First-principles data

Compound	Symmetry	System	Method	Remark	Result
Nb-substituted SrTiO3 perovskite (2 Nb replacing Ti, 1 Sr vacancy, 4-f.u. cell)	-	lowest-energy configuration found, zero stress, space group C2, pseudocubic axes with a ≤ b ≤ c	PBEsol	the same calculation in PBEsol on the r2SCAN+rVV10 structure missed its lab check	clamped-ion permittivity ε∞,a 6.04; relative permittivity at optical frequencies for E ∥ b 5.97; optical-frequency dielectric constant for E ∥ c 5.76
H3O⁺-mediated Si–O bond hydrolysis in Si(CH3)3–OSiH3 (low-k SiCOH cluster model) in aqueous solution	-	3 additional explicit H₂O, etchant at 1 mol L⁻¹, alternative pathway (associative) rather than the lowest found	PBE0-D3(BJ)/SMD//B3LYP-D4	this method missed its lab check; probably too high, as the hydronium must stay beside the bond	overall free-energy barrier ΔG‡ (25 °C, largest climb from the reactants or any earlier minimum) 105.6 kJ/mol
the gas-phase dissociation ZrH2F2 → ZrHF2 + H	-	-	ωB97M-V//ωB97X-D3(BJ)	not checked against measurements	bond strength (BDE, 0 K) 3.15 eV
Al-doped Si3Ge (P-4m2, 0.694% of Si sites substituted, 2.5×10²⁰ cm⁻³)	-	ordered alloy, periodic array of neutral dopants, site beside 2 Si and 2 Ge, at the undoped r2SCAN lattice, site symmetry mm2, no spin-orbit coupling	TASK on r²SCAN geometries	not checked against measurements; another form is close in energy, and other methods may prefer it	number of mobile holes per impurity atom 1
HCHO(ads) on HfN(100) with Hf/N termination	-	-	rev-vdW-DF2	this method missed its lab check; the program warned about an electronic state	energy of adsorption (negative = exothermic) -2.37 eV; ΔE_form with CH4, H2O and H2 gases as the energy reference -0.03 eV
S at the Σ5 (001) twist grain boundary in bcc Mo	-	one solute atom per 0.99 nm²	RPBE	only its sign in r2SCAN was checked against measurements	Rice-Wang strengthening energy per solute atom (positive = strengthening, negative = embrittling), solute in its most stable site on either fracture surface -2.24 eV
wurtzite GaN	P63mc	interstitial Au, in the growth that favours it most, with chemical potentials relative to the elements of -0.17 eV for Au	r²SCAN with HSE06 band edges	a lower state may be missing; not checked against measurements	formation energy (charge +2, Fermi level at VBM) 5.92 eV; formation energy (charge +1, Fermi level at VBM) 5.52 eV; formation energy (charge 0, Fermi level at VBM) 8.56 eV; formation energy (charge -1, Fermi level at VBM) 12.20 eV; midgap formation energy 7.13 eV
MoO(NH3)Cl3* on the Mo/N-terminated β-Mo2N(001) surface	-	-	RPBE//rev-vdW-DF2	the same calculation in rev-vdW-DF2 missed its lab check	formation energy w.r.t. Mo(s) + HCl(g) + NH3(g) + H2O(g) + H2(g) -5.03 eV
exchange reaction Ga(CH3)3(g) + SiH2Cl2(g) → GaH(CH3)2(g) + SiHCl2CH3(g)	-	-	ωB97X-D3(BJ)	-	r_Ga–H (new bond in product 1) 1.58 angstrom; Mayer bond order (MBO) of the newly formed Ga–H bond in the first product 0.94; charge on Ga in the first product from Hirshfeld population analysis 0.47 e; new Si–C bond length in the second product 1.85 angstrom; Mayer bond order between the newly bonded Si and C atoms in the second product 1.15; Hirshfeld (stockholder) charge on the second product's Si atom 0.36 e
vacuum-separated HfO2 (110) slab containing 6 cation planes and constructed from the tetragonal structure (space group P42/nmc)	-	orientation given in the axes of a 3.6 × 3.6 × 5.2 Å cell, both faces clean, constrained to its original symmetry	LDA on r²SCAN+rVV10 geometries	not checked against measurements; keeps its phase only while its symmetry is held	surface formation energy (mean of both faces) 2.3 J m⁻²; energy with respect to the bulk monoclinic (P21/c) phase 724.1 meV per cation; size of the vacuum-level shift from one face to the other 0.00 eV
monoclinic HfO2(001) between Ti3AlC(001) electrodes	-	Al on Hf's site (2.8 Å into the monoclinic HfO2(001) from the electrode's outer plane; nearest its centre are Al at 0.0 Å, O at 1.8 Å and O at 1.8 Å) in a stack	PBEsol on r²SCAN geometries	atoms' shifts narrowly missed their lab check; one small model of the interface; the stack's own moments are left out	defect-induced initial-state O 1s binding-energy shift for one atom 1.8 Å from the defect center (3rd highest value among 3 site types at that distance) -0.14 eV; initial-state O 1s binding-energy shift caused by the defect (mean over 2 atoms 1.8 Å from the defect's centre, the 2nd highest in value of 3 sorts there) -0.08 eV; initial-state O 1s core-electron binding energy shift (ΔCEBE) induced by the defect on one atom lying 1.8 Å from its centre, the highest in value of 3 classes at that radius 0.00 eV; change in initial-state O 1s binding energy caused by the defect at one atom 3.0 Å from its centre -0.68 eV; change in initial-state Hf 4f binding energy caused by the defect at one atom 3.1 Å from its centre 0.14 eV; change in initial-state O 1s binding energy caused by the defect at one atom 3.1 Å from its centre -0.46 eV
diamond cubic Si	Fd-3m	Al on Si's site next to Pt on Si's site, charge 0, spin 1/2, about C1 symmetry, nucleus: Pt with 3 Si at 2.34 to 2.35 Å and 1 Al at 2.44 Å, part of the defect, 2.35 Å from the atom with the most spin	PBEsol on HSE06 geometries	-	integrated spin magnetization in the atom's Voronoi volume 0.152 electrons
Co segregated at the Σ5 (310)[001] symmetric tilt grain boundary in bcc Nb	-	Γ = 1/0.86 atoms/nm²	PBEsol	only its sign in r2SCAN was checked against measurements; the two sides sheared, so it depends on the coverage	Rice-Wang strengthening energy per solute atom (positive = strengthening, negative = embrittling), solute in its most stable site on either fracture surface 0.78 eV
alpha-quartz SiO2	P3221	vacancy of O next to a vacancy of O, in its lowest form at each charge	DD-r²SCAN	not checked against measurements	relaxation volume in charge state 0 -22.1 Å³; slope of the defect formation energy versus biaxial strain in the (001) plane (tensile positive) for charge state 0 81 meV/%; dE_f/dε for uniaxial stress ∥ [100] (ε > 0 in tension, q = 0, min. over orientations) 1 meV/%; dE_f/dε for uniaxial stress ∥ [100] (ε > 0 in tension, q = 0, max. over orientations) 60 meV/%
gaseous Si(OMe)3(O2CH)	-	name: (formato)trimethoxysilane	ωB97X-D3(BJ)	-	vibrational zero-point energy 4.208 eV
amorphous TaN with one added Cu atom	-	relaxed from the largest voids, site-averaged	r²SCAN	not checked against measurements; a learned potential made the glass	E_sol vs. bulk Cu 1.09 eV
GeSi3	P-4m2	interstitial Zn, an ordered alloy	r²SCAN	may be far off, from a poor partition	zinc Bader net charge at a total defect charge of +2 0.59 e; zinc Bader net charge at a total defect charge of +1 0.37 e; zinc Bader net charge at a total defect charge of 0 0.16 e
aqueous cleavage of the Ti-N bond of Ti(NH2)3-NHTi(NH2)3 (a cluster model of a nitrogen-rich nitride of Ti) by HO2⁻ (keeping its O-O bond)	-	reactants plus 3 explicit H2O, etchant conc. 1 M, direct non-adduct route	PBE0-D3(BJ)/SMD//B3LYP-D4	this method missed its lab check; the change with temperature is unreliable; the metal has fewer neighbors than in many solids, so may react far more easily than its film; the metal may hold too few waters; ωB97M-V's barriers on metals are below measured ones; forms with a further bridge, which can be much lower, were left out	log10 k (Eyring, per bond, k in s⁻¹, 80 °C, 1 M etchant) 8.3
F-terminated amorphous Al2O3 (7.2 F nm⁻²)	-	reaction F* + SiMe3(NMe2) → NMe2* + SiMe3F (SiMe3(NMe2) = (dimethylamino)trimethylsilane), simulation cell cross-section 1.11 nm²	rev-vdW-DF2//r²SCAN+rVV10	not checked against measurements; one patch of a glass that a learned potential made; other bonds change too; the slab has a lower form	reaction energy from the separated reactants to the adsorbed products -0.30 eV; overall energy change of reaction from isolated reactants to isolated products 0.54 eV; ΔE_des (gaseous product) 0.84 eV
a-InGaZnO4 model prepared by cooling at 270 K/ps	-	hydroxyl's O at interstitial H (charge -1; with two electrons trapped on metals)	r²SCAN ΔSCF	a learned potential made the glass; some sites may ionize in a larger cell; some sites aren't minima in HSE06; most sites include a lasting rearrangement of the glass; most sites are probably less stable than at charge +1	1σ width of the O 1s core-level shift (CLS) distribution for 32 sites 0.54 eV
amorphous In-Ga-Zn-O (In:Ga:Zn = 2:1:2)	-	Zn atom (bonded to 5 O; 3.80 Å from the defect) at interstitial H (charge -1; as H on metal; nearest metals Zn at 1.8 Å, In at 1.8 Å, Zn at 3.0 Å, Ga at 3.0 Å and In at 3.0 Å)	r²SCAN	not checked against measurements; a learned potential made the glass; usually not the lowest form at this charge; includes a lasting rearrangement of the glass; without the cell's charged background, about 0.2 eV higher per unit of positive charge; with the core hole its sign may differ	initial-state Zn 1s core-level binding energy shift relative to the Zn average in the defect-free film -0.39 eV; initial-state Zn 1s core-level binding energy shift relative to the same atom in the defect-free structure 0.22 eV
Al on Ga's site with added F near the interface of amorphous Al2O3 on amorphous InGaZnO4	-	6.3 Å into the amorphous InGaZnO4 from interface 1	r²SCAN	one site in one model; not checked against measurements	passivation reaction energy referenced to F2 molecules, with the Fermi level at mid-gap of amorphous InGaZnO4 (negative = exothermic) -1.52 eV; reaction energy of passivation by HF with release of 1/2 H2, Fermi level at midgap of amorphous InGaZnO4 (negative = exothermic) 1.30 eV
Au6/Ir(111)	-	not reacted with the substrate	RPBE	the same calculation in r2SCAN+rVV10 missed its lab check; a larger cell may hold a lower, longer shape	energy of the heaped or upright form less the flat-lying form 0.15 eV
NH2/NH-terminated amorphous Si3N4 (4.3 NH2/nm², 4.3 NH/nm²)	-	RuO4 adsorbed on a full inhibitor layer of 1,2,4-triazole (bound by triazole + NH2* → C2H2N3* + NH3; 3.4 per nm²), simulation cell cross-section 1.16 nm²	transition-state theory on rev-vdW-DF2//r²SCAN+rVV10	not checked against measurements; one patch of a glass that a learned potential made; the slab has a lower form; with estimated vibrations	Arrhenius parameter Ea of molecular desorption at 250 °C 0.37 eV; log10 of the first-order rate constant for molecular desorption in s⁻¹ at 150 °C 11.0; log10 of the first-order rate constant for molecular desorption in s⁻¹ at 250 °C 11.8; log10 of the first-order rate constant for molecular desorption in s⁻¹ at 350 °C 12.4
AlMe2Cl on clean NiO(100)	-	undissociated, 0.73 molecules/nm²	HSE06-D3//r²SCAN+rVV10	not checked against measurements; no Hubbard U; counts from the monomer, though the vapour can be largely dimers	adsorption energy, defined as E(adsorbate/surface) − E(surface) − E(free adsorbate) -2.59 eV
decomposition of adsorbed cyclo[CH2CH2CH2CHCHCH] to adsorbed 1,3-cyclohexadiene and adsorbed H on Rh(111)	-	chd: 1,3-cyclohexadiene	harmonic transition-state theory on rev-vdW-DF2	this method missed its lab check on barriers	log10 of the forward rate constant in s⁻¹ at 200 °C 8.7; log10 of the forward rate constant in s⁻¹ at 300 °C 9.4; log10 of the forward rate constant in s⁻¹ at 400 °C 10.0; log10 of the backward rate constant in site⁻¹ s⁻¹ at 300 °C and unit coverages 6.7
Ni5Al3 intermetallic	Cmmm, #65	-	r²SCAN+rVV10//rev-vdW-DF2	not checked against measurements	formation free energy at 200 °C including harmonic vibrational contributions -0.540 eV/atom; formation free energy at 300 °C including harmonic vibrational contributions -0.538 eV/atom; formation free energy at 400 °C including harmonic vibrational contributions -0.536 eV/atom
a free-standing (-201) film of 6 cation layers cut from β (C2/m) Ga2O3	-	indexed on a 12.2 × 3.0 × 5.8 Å cell, 2×1 cell, with 6 H2O taken up on each face per 45 Å² cell	LDA on r²SCAN+rVV10 geometries	not checked against measurements; some molecules are loosely bound and turn easily; sensitive to the arrangement of H	size of the vacuum-level shift from one face to the other 0.01 eV
amorphous Nb2O5	-	one H2 molecule, at one cell's lowest site, centred 2.59 Å from the nearest atom of the undisturbed glass, closest contact H to O 2.38 Å	PBE0-D3(BJ) on r²SCAN+rVV10 geometries	not checked against measurements; a learned potential made the glass	E(host + dissolved gas) − E(host) − E(free gas) -0.08 eV
the reaction C2H2* → 2 CH* on Si-terminated IrSi(011) (axes b < a < c)	-	-	rev-vdW-DF2	a much lower path may exist	length of the breaking C-C bond at the TS 1.89 angstrom; magnitude of the TS imaginary frequency with the slab atoms held fixed 461 1/cm; q_Bader(ads) at the TS -1.67 e; ZPE difference between transition state and initial state -0.09 eV
Ni(iPr-dad)2 adsorbed on Al/Ni-terminated NiAl(110) precovered with 12.2 Al per nm²	-	1.64 nm² cell, iPr-dad: 1,4-diisopropyl-1,4-diazabutadiene	r²SCAN+rVV10//rev-vdW-DF2	the same calculation in rev-vdW-DF2 missed its lab check on clean surfaces; it binds differently on the clean surface	change in adsorption energy relative to the clean surface (positive = weaker binding) -0.02 eV
sinoite (Si2N2O)	-	Zn substituting for Si (Zn_Si), charge -1, spin 1/2, about C1 symmetry, nucleus: Zn with 1 O at 1.85 Å and 3 N at 1.91 to 2.03 Å, part of the defect, 2.03 Å from the atom with the most spin	HSE06	the isotropic part lacks core polarization	⁶⁷Zn principal hyperfine coupling constant (smallest in magnitude) -11.1 MHz; ⁶⁷Zn principal hyperfine coupling constant (intermediate in magnitude) -13.3 MHz; zinc-67 hyperfine interaction along the principal axis of strongest coupling -21.4 MHz